{"formula": "Al₀.₆₇Sc₀.₃₃N (wurtzite), B content 16.7% of cation sites", "case": "(0001) film, equibiaxial strain -3%, one SQS realization (Al₂₄Sc₁₆B₈N₄₈), single polarization domain", "xc": "r²SCAN", "remark": "not checked against measurements", "stiffness tensor element c11 [GPa]": 313, "stiffness tensor element c12 [GPa]": 175, "stiffness tensor element c13 [GPa]": 127, "stiffness tensor element c33 [GPa]": 260, "stiffness tensor element c44 [GPa]": 76}
{"formula": "GaN (wurtzite), Gd content 25% of cation sites", "case": "no applied stress, one SQS realization with cell contents Ga₃₆Gd₁₂N₄₈, uniformly poled (one domain)", "xc": "HSE", "remark": "not checked against measurements", "stiffness tensor element c11 [GPa]": 257, "stiffness tensor element c12 [GPa]": 123, "stiffness tensor element c13 [GPa]": 111, "stiffness tensor element c33 [GPa]": 254, "stiffness tensor element c44 [GPa]": 70}
{"formula": "Ge-doped polar orthorhombic (Pca2_1) ZrO₂ with Ge on 6.25% of the cation sites and uncompensated vacancies on 3.12% of the O sites", "case": "cell and ions relaxed to zero stress, single Zr₃₀Ge₂O₆₂ SQS cell, single-domain state, 1 along the long axis, 3 along P measured from the fluorite phase", "xc": "GGA-PBEsol", "remark": "not checked against measurements", "stiffness tensor element c11 [GPa]": 304, "stiffness tensor element c22 [GPa]": 314, "stiffness tensor element c33 [GPa]": 297, "stiffness tensor element c23 [GPa]": 96, "stiffness tensor element c13 [GPa]": 79, "stiffness tensor element c12 [GPa]": 106}
{"formula": "polar orthorhombic Hf₀.₅Zr₀.₅O₂ (space group 29) with a cation-site Ce fraction of 6.25%", "case": "(001)-oriented film, ε = -3% (biaxial), one Hf₁₅Zr₁₅Ce₂O₆₄ special quasirandom structure, monodomain, x1 along the long cell axis, x3 along P referenced to fluorite", "xc": "DFT-LDA", "remark": "not checked against measurements", "stiffness tensor element c11 [GPa]": 478, "stiffness tensor element c22 [GPa]": 403, "stiffness tensor element c33 [GPa]": 439, "stiffness tensor element c23 [GPa]": 170, "stiffness tensor element c13 [GPa]": 169, "stiffness tensor element c12 [GPa]": 231}
{"formula": "polar orthorhombic HfO₂ (space group 29) with cation-site Gd at 12.5% and compensating O vacancies on 3.12% of the O sublattice", "case": "(111)-oriented film, ε = -2% (biaxial), one Hf₂₈Gd₄O₆₂ special quasirandom structure, monodomain, x1 along the long cell axis, x3 along P referenced to fluorite", "xc": "r²SCAN", "remark": "not checked against measurements", "stiffness tensor element c11 [GPa]": 376, "stiffness tensor element c22 [GPa]": 397, "stiffness tensor element c33 [GPa]": 400, "stiffness tensor element c23 [GPa]": 143, "stiffness tensor element c13 [GPa]": 134, "stiffness tensor element c12 [GPa]": 159}
{"formula": "wurtzite Al0.75Sc0.25N with Be on 8.33% of the cation sites and O on 8.33% of the anion sites", "case": "stress-free, one quasi-random Al32Sc12Be4N44O4 cell, single domain", "xc": "r²SCAN", "remark": "not checked against measurements", "stiffness tensor element c11 [GPa]": 298, "stiffness tensor element c12 [GPa]": 128, "stiffness tensor element c13 [GPa]": 116, "stiffness tensor element c33 [GPa]": 235, "stiffness tensor element c44 [GPa]": 101}
{"formula": "AlN (wurtzite), La content 8.33% of cation sites", "case": "(0001) film, equibiaxial strain +1%, one SQS realization (Al₄₄La₄N₄₈), single polarization domain", "xc": "DFT-LDA", "remark": "not checked against measurements", "stiffness tensor element c11 [GPa]": 315, "stiffness tensor element c12 [GPa]": 127, "stiffness tensor element c13 [GPa]": 112, "stiffness tensor element c33 [GPa]": 302, "stiffness tensor element c44 [GPa]": 96}
{"formula": "AlN (wurtzite), Dy content 4.17% of cation sites", "case": "no applied stress, one SQS realization with cell contents Al₄₆Dy₂N₄₈, uniformly poled (one domain)", "xc": "DFT-LDA", "remark": "not checked against measurements", "stiffness tensor element c11 [GPa]": 371, "stiffness tensor element c12 [GPa]": 143, "stiffness tensor element c13 [GPa]": 117, "stiffness tensor element c33 [GPa]": 344, "stiffness tensor element c44 [GPa]": 108}
{"formula": "wurtzite AlN with 41.7% Sc on the cation sublattice, the Sc atoms occupying only every other basal plane", "case": "monodomain state, Al₂₈Sc₂₀N₄₈ cell at its equilibrium lattice parameters", "xc": "r2SCAN+rVV10", "stiffness tensor element c11 [GPa]": 294, "stiffness tensor element c12 [GPa]": 131, "stiffness tensor element c13 [GPa]": 133, "stiffness tensor element c33 [GPa]": 218, "stiffness tensor element c44 [GPa]": 81}
{"formula": "polar orthorhombic (Pca21) ZrO2 with Ce on 6.25% of the cation sites, with the dopants filling adjacent cation planes in turn, normal to the polar phase's c axis", "case": "stress-free, Zr30Ce2O64 cell, single domain, axis 1 the long one and 3 along the polarization as counted from fluorite", "xc": "GGA-PBEsol", "remark": "not checked against measurements", "stiffness tensor element c11 [GPa]": 352, "stiffness tensor element c22 [GPa]": 371, "stiffness tensor element c33 [GPa]": 358, "stiffness tensor element c23 [GPa]": 127, "stiffness tensor element c13 [GPa]": 113, "stiffness tensor element c12 [GPa]": 145}
{"formula": "wurtzite AlN with Ca on 8.33% of the cation sites and Ti on 8.33% of the cation sites", "case": "(0001) film at +1% biaxial strain, one quasi-random Al40Ca4Ti4N48 cell, single domain", "xc": "r2SCAN+rVV10", "remark": "not checked against measurements", "stiffness tensor element c11 [GPa]": 325, "stiffness tensor element c12 [GPa]": 130, "stiffness tensor element c13 [GPa]": 115, "stiffness tensor element c33 [GPa]": 273, "stiffness tensor element c44 [GPa]": 107}
{"formula": "polar Pca2₁ ZrO₂ with cation-site fractions of 6.25% Ga and 6.25% Nb", "case": "cell and ions relaxed to zero stress, single Zr₂₈Ga₂Nb₂O₆₄ SQS cell, single-domain state, 1 along the long axis, 3 along P measured from the fluorite phase", "xc": "HSE", "remark": "not checked against measurements", "stiffness tensor element c11 [GPa]": 272, "stiffness tensor element c22 [GPa]": 380, "stiffness tensor element c33 [GPa]": 388, "stiffness tensor element c23 [GPa]": 125, "stiffness tensor element c13 [GPa]": 73, "stiffness tensor element c12 [GPa]": 100}
{"formula": "polar orthorhombic Hf₀.₅Zr₀.₅O₂ (space group 29) with cation-site Al at 6.25% and compensating O vacancies on 1.56% of the O sublattice", "case": "(001)-oriented film, ε = 0% (biaxial), one Hf₁₅Zr₁₅Al₂O₆₃ special quasirandom structure, monodomain, x1 along the long cell axis, x3 along P referenced to fluorite", "xc": "DFT-LDA", "remark": "not checked against measurements", "stiffness tensor element c11 [GPa]": 363, "stiffness tensor element c22 [GPa]": 400, "stiffness tensor element c33 [GPa]": 402, "stiffness tensor element c23 [GPa]": 140, "stiffness tensor element c13 [GPa]": 119, "stiffness tensor element c12 [GPa]": 150}
{"formula": "Mg-Ge co-doped wurtzite GaN with 25% Mg and 25% Ge on the cation sites", "case": "no applied stress, one SQS realization with cell contents Ga₂₄Mg₁₂Ge₁₂N₄₈, uniformly poled (one domain)", "xc": "HSE", "remark": "not checked against measurements", "stiffness tensor element c11 [GPa]": 317, "stiffness tensor element c12 [GPa]": 119, "stiffness tensor element c13 [GPa]": 93, "stiffness tensor element c33 [GPa]": 332, "stiffness tensor element c44 [GPa]": 91}
{"formula": "polar orthorhombic Hf₀.₅Zr₀.₅O₂ (space group 29) with a cation-site Ce fraction of 18.8%", "case": "cell and ions relaxed to zero stress, single Hf₁₃Zr₁₃Ce₆O₆₄ SQS cell, single-domain state, 1 along the long axis, 3 along P measured from the fluorite phase", "xc": "HSE", "remark": "not checked against measurements", "stiffness tensor element c11 [GPa]": 322, "stiffness tensor element c22 [GPa]": 402, "stiffness tensor element c33 [GPa]": 397, "stiffness tensor element c23 [GPa]": 142, "stiffness tensor element c13 [GPa]": 107, "stiffness tensor element c12 [GPa]": 135}
{"formula": "Al,Gd-codoped polar orthorhombic (Pca2_1) ZrO₂ with Al on 6.25% and Gd on 6.25% of the cation sites and compensating vacancies on 3.12% of the O sites", "case": "cell and ions relaxed to zero stress, single Zr₂₈Al₂Gd₂O₆₂ SQS cell, single-domain state, 1 along the long axis, 3 along P measured from the fluorite phase", "xc": "HSE", "remark": "not checked against measurements; a more distorted form of the stress-free polar phase is lower", "stiffness tensor element c11 [GPa]": 266, "stiffness tensor element c22 [GPa]": 362, "stiffness tensor element c33 [GPa]": 347, "stiffness tensor element c23 [GPa]": 119, "stiffness tensor element c13 [GPa]": 82, "stiffness tensor element c12 [GPa]": 111}
{"formula": "hexagonal wurtzite AlN with a cation-site Ca fraction of 2.08% and an anion-site O fraction of 2.08%", "case": "no applied stress, one SQS realization with cell contents Al₄₇CaN₄₇O, uniformly poled (one domain)", "xc": "r2SCAN+rVV10", "remark": "not checked against measurements", "stiffness tensor element c11 [GPa]": 393, "stiffness tensor element c12 [GPa]": 141, "stiffness tensor element c13 [GPa]": 109, "stiffness tensor element c33 [GPa]": 366, "stiffness tensor element c44 [GPa]": 118}
{"formula": "polar orthorhombic (Pca21) ZrO2 with Ti on 6.25% of the cation sites", "case": "(001) film at +3% biaxial strain, one quasi-random Zr30Ti2O64 cell, single domain, axis 1 the long one and 3 along the polarization as counted from fluorite", "xc": "r2SCAN+rVV10", "remark": "not checked against measurements", "stiffness tensor element c11 [GPa]": 141, "stiffness tensor element c22 [GPa]": 328, "stiffness tensor element c33 [GPa]": 328, "stiffness tensor element c23 [GPa]": 104, "stiffness tensor element c13 [GPa]": 42, "stiffness tensor element c12 [GPa]": 22}
{"formula": "wurtzite Al0.67Sc0.33N with Ga on 25% of the cation sites", "case": "stress-free, one quasi-random Al20Sc16Ga12N48 cell, single domain", "xc": "HSE", "remark": "not checked against measurements", "stiffness tensor element c11 [GPa]": 306, "stiffness tensor element c12 [GPa]": 146, "stiffness tensor element c13 [GPa]": 129, "stiffness tensor element c33 [GPa]": 223, "stiffness tensor element c44 [GPa]": 95}
{"formula": "polar orthorhombic (Pca21) ZrO2 with Ti on 12.5% of the cation sites", "case": "(111) film at -2% biaxial strain, one quasi-random Zr28Ti4O64 cell, single domain, axis 1 the long one and 3 along the polarization as counted from fluorite", "xc": "GGA-PBEsol", "remark": "not checked against measurements", "stiffness tensor element c11 [GPa]": 387, "stiffness tensor element c22 [GPa]": 377, "stiffness tensor element c33 [GPa]": 353, "stiffness tensor element c23 [GPa]": 124, "stiffness tensor element c13 [GPa]": 117, "stiffness tensor element c12 [GPa]": 160}
{"formula": "wurtzite polymorph of AlN with 2.08 vacancies per 100 cation sites charge-balanced by 2.08 vacancies per 100 N sites", "case": "monodomain state, Al₄₇N₄₇ cell at its equilibrium lattice parameters", "xc": "r2SCAN+rVV10", "stiffness tensor element c11 [GPa]": 371, "stiffness tensor element c12 [GPa]": 134, "stiffness tensor element c13 [GPa]": 102, "stiffness tensor element c33 [GPa]": 341, "stiffness tensor element c44 [GPa]": 112}
{"formula": "polar orthorhombic Hf₀.₅Zr₀.₅O₂ (space group 29) with cation-site La at 6.25% and compensating O vacancies on 1.56% of the O sublattice", "case": "cell and ions relaxed to zero stress, single Hf₁₅Zr₁₅La₂O₆₃ SQS cell, single-domain state, 1 along the long axis, 3 along P measured from the fluorite phase", "xc": "DFT-LDA", "remark": "not checked against measurements", "stiffness tensor element c11 [GPa]": 379, "stiffness tensor element c22 [GPa]": 370, "stiffness tensor element c33 [GPa]": 363, "stiffness tensor element c23 [GPa]": 130, "stiffness tensor element c13 [GPa]": 127, "stiffness tensor element c12 [GPa]": 155}
{"formula": "polar orthorhombic (Pca21) HfO2 with Ga on 12.5% of the cation sites and Ta on 12.5% of the cation sites", "case": "stress-free, one quasi-random Hf24Ga4Ta4O64 cell, single domain, axis 1 the long one and 3 along the polarization as counted from fluorite", "xc": "r2SCAN+rVV10", "remark": "not checked against measurements", "stiffness tensor element c11 [GPa]": 268, "stiffness tensor element c22 [GPa]": 375, "stiffness tensor element c33 [GPa]": 392, "stiffness tensor element c23 [GPa]": 127, "stiffness tensor element c13 [GPa]": 71, "stiffness tensor element c12 [GPa]": 94}
{"formula": "Gd,Ti-codoped polar orthorhombic (Pca2_1) HfO₂ with Gd on 12.5% and Ti on 6.25% of the cation sites and compensating vacancies on 3.12% of the O sites", "case": "cell and ions relaxed to zero stress, single Hf₂₆Gd₄Ti₂O₆₂ SQS cell, single-domain state, 1 along the long axis, 3 along P measured from the fluorite phase", "xc": "DFT-LDA", "remark": "not checked against measurements; the polar phase is strongly distorted", "stiffness tensor element c11 [GPa]": 374, "stiffness tensor element c22 [GPa]": 399, "stiffness tensor element c33 [GPa]": 395, "stiffness tensor element c23 [GPa]": 140, "stiffness tensor element c13 [GPa]": 124, "stiffness tensor element c12 [GPa]": 158}